Simulation summary

| Crystal | Case | Theory | Remark | Result |
|---|---|---|---|---|
| polar Pca2₁ phase of ZrO$_{2}$ with 6.25 cat.% Gd and compensating vacancies on 1.56% of O sites | (001) film at +3% biaxial strain, one quasi-random Zr30Gd2O63 cell, uniform polarization reversal with oxygen crossing the cation planes, through Pbcm | LDA | not checked against measurements | switching barrier 137.6 meV per formula unit; energy of the reversed state relative to the start, with the dopants left in place 12.0 meV per formula unit; spontaneous polarization (half the charge switched along c) 68.9 μC/cm² |
| polar Pca2₁ phase of HfO$_{2}$ with 3.12 cat.% Ca and compensating vacancies on 1.56% of O sites | (111) film at +1% biaxial strain, one quasi-random Hf31CaO63 cell, uniform polarization reversal through the tetragonal structure | LDA | not checked against measurements; the tetragonal structure is no minimum here, so the path may pass by others | switching barrier 54.2 meV per formula unit; energy of the reversed state relative to the start, with the dopants left in place 13.1 meV per formula unit; spontaneous polarization (half the charge switched along c) 50.1 μC/cm² |
| polar Pca2₁ phase of Hf$_{0.5}$Zr$_{0.5}$O$_{2}$ with 6.25 cat.% Ga and compensating vacancies on 1.56% of O sites | (001) film at 0% biaxial strain, one quasi-random Hf15Zr15Ga2O63 cell, uniform polarization reversal with oxygen crossing the cation planes, through Pbcm | r2SCAN | not checked against measurements | switching barrier 158.2 meV per formula unit; energy of the reversed state relative to the start, with the dopants left in place 7.2 meV per formula unit; spontaneous polarization (half the charge switched along c) 72.5 μC/cm² |
| wurtzite AlN with Sc on 8.33% of the cation sites | (0001) film at -1% biaxial strain, one quasi-random Al44Sc4N48 cell, uniform polarization reversal through the layered hexagonal structure | r2SCAN+rVV10 | not checked against measurements | switching barrier 460.4 meV per formula unit; energy of the reversed state relative to the start, with the dopants left in place 0.0 meV per formula unit |
| wurtzite AlN with Ti on 4.17% of the cation sites and C on 4.17% of the anion sites | stress-free, one quasi-random Al46Ti2C2N46 cell, lowest unconstrained path found for polarization reversal in 48 formula units | HSE06 on r2SCAN+rVV10 geometries | not checked against measurements | switching barrier 87.7 meV per formula unit |
| Y–Sc co-doped polar o-phase Hf$_{0.5}$Zr$_{0.5}$O$_{2}$ (Pca2_1) with Y on 6.25% and Sc on 6.25% of cation sites, compensated by vacancies on 3.12% of O sites | stress-free, one quasi-random Hf14Zr14Y2Sc2O62 cell, lowest unconstrained path found for polarization reversal in 32 formula units | HSE06 on r2SCAN+rVV10 geometries | not checked against measurements; the polar phase is strongly distorted; its saddle is one of uniform reversal | switching barrier 16.8 meV per formula unit |
| polar orthorhombic (Pca21) HfO2 with Lu on 12.5% of the cation sites and compensating vacancies on 3.12% of the O sites | stress-free, one quasi-random Hf28Lu4O62 cell, uniform polarization reversal with the polar and spacer layers swapping roles | LDA | not checked against measurements | switching barrier 47.3 meV per formula unit; energy of the reversed state relative to the start, with the dopants left in place 39.5 meV per formula unit; spontaneous polarization (half the charge switched along c) 44.8 μC/cm² |
| polar Pca2₁ phase of Hf$_{0.5}$Zr$_{0.5}$O$_{2}$ with 3.12 cat.% Cd and compensating vacancies on 1.56% of O sites | stress-free, one quasi-random Zr16Hf15CdO63 cell, uniform polarization reversal with the polar and spacer layers swapping roles | HSE06 on r2SCAN+rVV10 geometries | not checked against measurements; the band's highest image may be no saddle; may be too low, as this method's own top may lie elsewhere; another path to the same state is lower | switching barrier 51.1 meV per formula unit |
| polar orthorhombic (Pca21) ZrO2 with La on 3.12% of the cation sites, Y on 3.12% of the cation sites and compensating vacancies on 1.56% of the O sites | stress-free, one quasi-random Zr30LaYO63 cell, lowest unconstrained path found for polarization reversal in 32 formula units | LDA | not checked against measurements | switching barrier 27.0 meV per formula unit |
| HfO$_{2}$ (polar orthorhombic, Pca2_1) with Y on 6.25% of cation sites and O-site vacancies of which 1.56% of O sites are compensating and 1.56% uncompensated | stress-free, one quasi-random Hf30Y2O62 cell, uniform polarization reversal with oxygen crossing the cation planes, through Pbcm | PBEsol | not checked against measurements | switching barrier 162.7 meV per formula unit; energy of the reversed state relative to the start, with the dopants left in place 11.4 meV per formula unit; spontaneous polarization (half the charge switched along c) 67.1 μC/cm² |
| hexagonal wurtzite Al$_{0.67}$Sc$_{0.33}$N with a cation-site Mg fraction of 8.33% and an anion-site O fraction of 8.33% | stress-free, one quasi-random Al28Sc16Mg4N44O4 cell, uniform polarization reversal through the layered hexagonal structure | HSE06 on r2SCAN+rVV10 geometries | not checked against measurements | switching barrier 75.7 meV per formula unit |
| polar Pca2₁ phase of HfO$_{2}$ with 12.5 cat.% Bi and compensating vacancies on 3.12% of O sites | stress-free, one quasi-random Hf28Bi4O62 cell, lowest unconstrained path found for polarization reversal in 32 formula units | r2SCAN+rVV10 | not checked against measurements | switching barrier 33.1 meV per formula unit |
| wz-GaN with a cation-site Sc concentration of 8.33% | (0001) film at -1% biaxial strain, one quasi-random Ga44Sc4N48 cell, lowest unconstrained path found for polarization reversal in 48 formula units | LDA | not checked against measurements | switching barrier 114.0 meV per formula unit |
| wurtzite GaN with Zn on 25% of the cation sites and Si on 25% of the cation sites | stress-free, one quasi-random Ga24Zn12Si12N48 cell, lowest unconstrained path found for polarization reversal in 48 formula units | LDA | not checked against measurements | switching barrier 110.8 meV per formula unit |
| wz-ZnO with a cation-site Mg concentration of 33.3% | (0001) film at +1% biaxial strain, one quasi-random Zn32Mg16O48 cell, uniform polarization reversal through the layered hexagonal structure | HSE06 on r2SCAN+rVV10 geometries | not checked against measurements | switching barrier 184.0 meV per formula unit |
| GaN (wurtzite), Mg content 16.7% and Nb content 8.33% of cation sites | stress-free, one quasi-random Ga36Mg8Nb4N48 cell, lowest unconstrained path found for polarization reversal in 48 formula units | PBEsol | not checked against measurements | switching barrier 94.5 meV per formula unit |
| polar orthorhombic (Pca21) HfO$_{2}$ with Al on 6.25% of the cation sites and Ta on 6.25% of the cation sites | stress-free, one quasi-random Hf28Al2Ta2O64 cell, uniform polarization reversal through the tetragonal structure | LDA | not checked against measurements; the tetragonal structure is distorted | switching barrier 59.0 meV per formula unit; energy of the reversed state relative to the start, with the dopants left in place 2.5 meV per formula unit; spontaneous polarization (half the charge switched along c) 53.1 μC/cm² |
| wz-AlN with a cation-site Y concentration of 16.7% | (0001) film at +3% biaxial strain, one quasi-random Al40Y8N48 cell, lowest unconstrained path found for polarization reversal in 48 formula units | HSE06 on r2SCAN+rVV10 geometries | not checked against measurements | switching barrier 51.5 meV per formula unit |
| wz-Al$_{0.67}$Sc$_{0.33}$N with a cation-site Ga concentration of 16.7% | (0001) film at -3% biaxial strain, one quasi-random Al24Sc16Ga8N48 cell, uniform polarization reversal through the layered hexagonal structure | HSE06 on r2SCAN+rVV10 geometries | not checked against measurements | switching barrier 491.8 meV per formula unit |
| polar orthorhombic (Pca21) Hf0.5Zr0.5O2 with La on 6.25% of the cation sites, Ga on 6.25% of the cation sites and compensating vacancies on 3.12% of the O sites | stress-free, one quasi-random Hf14Zr14La2Ga2O62 cell, uniform polarization reversal with the polar and spacer layers swapping roles | r2SCAN+rVV10 | not checked against measurements | switching barrier 27.5 meV per formula unit; energy of the reversed state relative to the start, with the dopants left in place 6.7 meV per formula unit; spontaneous polarization (half the charge switched along c) 43.6 μC/cm² |
| polar Pca2₁ phase of Hf$_{0.5}$Zr$_{0.5}$O$_{2}$ with 9.38 cat.% Ni and compensating vacancies on 4.69% of O sites | stress-free, one quasi-random Zr15Hf14Ni3O61 cell, lowest unconstrained path found for polarization reversal in 32 formula units | LDA | not checked against measurements | switching barrier 48.8 meV per formula unit |
| polar orthorhombic (Pca21) Hf0.5Zr0.5O2 with Lu on 3.12% of the cation sites and Ta on 3.12% of the cation sites | stress-free, one quasi-random Hf15Zr15LuTaO64 cell, uniform polarization reversal with oxygen crossing the cation planes, through Pbcm | LDA | not checked against measurements | switching barrier 146.5 meV per formula unit; energy of the reversed state relative to the start, with the dopants left in place 0.4 meV per formula unit; spontaneous polarization (half the charge switched along c) 66.8 μC/cm² |
| polar orthorhombic (Pca21) Hf0.5Zr0.5O2 with Ca on 6.25% of the cation sites and W on 6.25% of the cation sites | stress-free, one quasi-random Hf14Zr14Ca2W2O64 cell, uniform polarization reversal with oxygen crossing the cation planes, through Pbcm | r2SCAN | not checked against measurements | switching barrier 146.9 meV per formula unit; energy of the reversed state relative to the start, with the dopants left in place 1.6 meV per formula unit; spontaneous polarization (half the charge switched along c) 69.3 μC/cm² |
| polar orthorhombic (Pca21) Hf$_{0.5}$Zr$_{0.5}$O$_{2}$ with Y on 12.5% of the cation sites and Nb on 12.5% of the cation sites | stress-free, one quasi-random Hf12Zr12Y4Nb4O64 cell, lowest unconstrained path found for polarization reversal in 32 formula units | HSE06 on r2SCAN+rVV10 geometries | not checked against measurements | switching barrier 13.5 meV per formula unit |